compound; space group; system; theory; result
ullmannite-type PdSbTe; -; -; G0W0@r2SCAN; "lifetime of electrons at 2 eV by G0W0 7.1 fs; inelastic mean free path of electrons at 2 eV by G0W0 2.1 nm; inelastic mean free path of electrons at 5 eV by G0W0 1.4 nm; lifetime of holes at 2 eV by G0W0 9.6 fs; inelastic mean free path of holes at 2 eV by G0W0 3.11 nm"
PtPd4Mg; #65; -; G0W0@r2SCAN; "lifetime of electrons at 2 eV by G0W0 7.23 fs; inelastic mean free path of electrons at 2 eV by G0W0 7.4 nm; inelastic mean free path of electrons at 5 eV by G0W0 2.3 nm; lifetime of holes at 2 eV by G0W0 2.1 fs; inelastic mean free path of holes at 2 eV by G0W0 0.5 nm"
ordered In0.75Ga0.25Bi; #215; -; G0W0@r2SCAN; "lifetime of electrons at 2 eV by G0W0 9.1 fs; inelastic mean free path of electrons at 2 eV by G0W0 5.6 nm; inelastic mean free path of electrons at 5 eV by G0W0 1.3 nm; lifetime of holes at 2 eV by G0W0 3.9 fs; inelastic mean free path of holes at 2 eV by G0W0 2.2 nm"
Tl2AuLi3; #123; -; G0W0@r2SCAN; "lifetime of electrons at 2 eV by G0W0 6.2 fs; inelastic mean free path of electrons at 2 eV by G0W0 8.2 nm; inelastic mean free path of electrons at 5 eV by G0W0 2.1 nm; lifetime of holes at 2 eV by G0W0 5.3 fs; inelastic mean free path of holes at 2 eV by G0W0 4.2 nm"
AlGa4Co; #140; -; G0W0@r2SCAN; "lifetime of electrons at 2 eV by G0W0 12.0 fs; inelastic mean free path of electrons at 2 eV by G0W0 8.2 nm; inelastic mean free path of electrons at 5 eV by G0W0 3.1 nm; lifetime of holes at 2 eV by G0W0 5.6 fs; inelastic mean free path of holes at 2 eV by G0W0 1.5 nm"
AuAgPd2; #160; -; G0W0@r2SCAN; "lifetime of electrons at 2 eV by G0W0 9.2 fs; inelastic mean free path of electrons at 2 eV by G0W0 11.9 nm; inelastic mean free path of electrons at 5 eV by G0W0 2.8 nm; lifetime of holes at 2 eV by G0W0 1.8 fs; inelastic mean free path of holes at 2 eV by G0W0 0.4 nm"
MoNb3; #221; -; G0W0@r2SCAN; "lifetime of electrons at 2 eV by G0W0 4.3 fs; inelastic mean free path of electrons at 2 eV by G0W0 2.6 nm; inelastic mean free path of electrons at 5 eV by G0W0 0.6 nm; lifetime of holes at 2 eV by G0W0 3.5 fs; inelastic mean free path of holes at 2 eV by G0W0 1.6 nm"
InCuLu; #189; -; G0W0@r2SCAN; "lifetime of electrons at 2 eV by G0W0 7.7 fs; inelastic mean free path of electrons at 2 eV by G0W0 2.29 nm; inelastic mean free path of electrons at 5 eV by G0W0 0.6 nm; lifetime of holes at 2 eV by G0W0 5.9 fs; inelastic mean free path of holes at 2 eV by G0W0 3.4 nm"
WC-type vanadium nitride; -; -; G0W0@r2SCAN; "lifetime of electrons at 2 eV by G0W0 11.2 fs; inelastic mean free path of electrons at 2 eV by G0W0 3.6 nm; inelastic mean free path of electrons at 5 eV by G0W0 0.5 nm; lifetime of holes at 2 eV by G0W0 6.2 fs; inelastic mean free path of holes at 2 eV by G0W0 2.7 nm"
Zr4CN; Imma; start: r²SCAN; G0W0@r2SCAN; "lifetime of electrons at 2 eV by G0W0 4.8 fs; inelastic mean free path of electrons at 2 eV by G0W0 1.7 nm; lifetime of holes at 2 eV by G0W0 3.1 fs; inelastic mean free path of holes at 2 eV by G0W0 0.9 nm; inelastic mean free path of electrons at 5 eV by G0W0 0.4 nm"
SrMg2Pd; Cmcm; -; G0W0@r2SCAN; "lifetime of electrons at 2 eV by G0W0 4.9 fs; inelastic mean free path of electrons at 2 eV by G0W0 1.7 nm; inelastic mean free path of electrons at 5 eV by G0W0 0.6 nm; lifetime of holes at 2 eV by G0W0 4.6 fs; inelastic mean free path of holes at 2 eV by G0W0 2.2 nm"
CsCl-type CuSc; -; -; G0W0@r2SCAN; "lifetime of electrons at 2 eV by G0W0 3.6 fs; inelastic mean free path of electrons at 2 eV by G0W0 1.3 nm; inelastic mean free path of electrons at 5 eV by G0W0 0.3 nm; lifetime of holes at 2 eV by G0W0 4.2 fs; inelastic mean free path of holes at 2 eV by G0W0 1.9 nm"
Zr3Mg3N; #227; -; G0W0@r2SCAN; "lifetime of electrons at 2 eV by G0W0 5.1 fs; inelastic mean free path of electrons at 2 eV by G0W0 1.1 nm; inelastic mean free path of electrons at 5 eV by G0W0 0.2 nm; lifetime of holes at 2 eV by G0W0 2.5 fs; inelastic mean free path of holes at 2 eV by G0W0 0.6 nm"
Zr5Ge4; #92; -; G0W0@r2SCAN; "lifetime of electrons at 2 eV by G0W0 8.8 fs; inelastic mean free path of electrons at 2 eV by G0W0 1.9 nm; inelastic mean free path of electrons at 5 eV by G0W0 0.2 nm; lifetime of holes at 2 eV by G0W0 7.7 fs; inelastic mean free path of holes at 2 eV by G0W0 0.8 nm"
Y5Ir4Si10; P4/mbm; -; G0W0@r2SCAN; "lifetime of electrons at 2 eV by G0W0 11.2 fs; inelastic mean free path of electrons at 2 eV by G0W0 3.1 nm; inelastic mean free path of electrons at 5 eV by G0W0 0.6 nm; lifetime of holes at 2 eV by G0W0 6.5 fs; inelastic mean free path of holes at 2 eV by G0W0 1.5 nm"
ordered Hf0.25Zr0.75C; #221; -; G0W0@r2SCAN; "lifetime of electrons at 2 eV by G0W0 17.9 fs; inelastic mean free path of electrons at 2 eV by G0W0 17.0 nm; inelastic mean free path of electrons at 5 eV by G0W0 2.3 nm; lifetime of holes at 2 eV by G0W0 14.2 fs; inelastic mean free path of holes at 2 eV by G0W0 6.8 nm"
TiC; Pm-3m; -; G0W0@r2SCAN; "lifetime of electrons at 2 eV by G0W0 4.99 fs; inelastic mean free path of electrons at 2 eV by G0W0 2.2 nm; inelastic mean free path of electrons at 5 eV by G0W0 0.5 nm; lifetime of holes at 2 eV by G0W0 3.0 fs; inelastic mean free path of holes at 2 eV by G0W0 1.8 nm"
Au3Pd4; #12; start: r²SCAN; G0W0@r2SCAN; "lifetime of electrons at 2 eV by G0W0 8.6 fs; inelastic mean free path of electrons at 2 eV by G0W0 10.7 nm; lifetime of holes at 2 eV by G0W0 1.6 fs; inelastic mean free path of holes at 2 eV by G0W0 0.4 nm; inelastic mean free path of electrons at 5 eV by G0W0 3.1 nm"
L11 CuNi; -; -; G0W0@r2SCAN; "lifetime of electrons at 2 eV by G0W0 6.2 fs; inelastic mean free path of electrons at 2 eV by G0W0 7.1 nm; inelastic mean free path of electrons at 5 eV by G0W0 2.2 nm; lifetime of holes at 2 eV by G0W0 2.1 fs; inelastic mean free path of holes at 2 eV by G0W0 0.3 nm"
Bi3Se2S2; C2/m; -; G0W0@r2SCAN; "lifetime of electrons at 2 eV by G0W0 4.2 fs; inelastic mean free path of electrons at 2 eV by G0W0 1.8 nm; inelastic mean free path of electrons at 5 eV by G0W0 1.4 nm; lifetime of holes at 2 eV by G0W0 16.8 fs; inelastic mean free path of holes at 2 eV by G0W0 4.0 nm"
ZrHf3N; #8; -; G0W0@r2SCAN; "lifetime of electrons at 2 eV by G0W0 5.2 fs; inelastic mean free path of electrons at 2 eV by G0W0 1.1 nm; inelastic mean free path of electrons at 5 eV by G0W0 0.3 nm; lifetime of holes at 2 eV by G0W0 2.9 fs; inelastic mean free path of holes at 2 eV by G0W0 0.5 nm"
MgCu2; Fd-3m; -; G0W0@r2SCAN; "lifetime of electrons at 2 eV by G0W0 9.8 fs; inelastic mean free path of electrons at 2 eV by G0W0 9.0 nm; inelastic mean free path of electrons at 5 eV by G0W0 2.5 nm; lifetime of holes at 2 eV by G0W0 9.9 fs; inelastic mean free path of holes at 2 eV by G0W0 1.7 nm"
Sn3Ti5; #193; -; G0W0@r2SCAN; "lifetime of electrons at 2 eV by G0W0 2.84 fs; inelastic mean free path of electrons at 2 eV by G0W0 0.3 nm; inelastic mean free path of electrons at 5 eV by G0W0 0.3 nm; lifetime of holes at 2 eV by G0W0 4.5 fs; inelastic mean free path of holes at 2 eV by G0W0 1.0 nm"
Rh2SrB2; #70; -; G0W0@r2SCAN; "lifetime of electrons at 2 eV by G0W0 9.5 fs; inelastic mean free path of electrons at 2 eV by G0W0 4.0 nm; inelastic mean free path of electrons at 5 eV by G0W0 1.2 nm; lifetime of holes at 2 eV by G0W0 11.5 fs; inelastic mean free path of holes at 2 eV by G0W0 2.1 nm"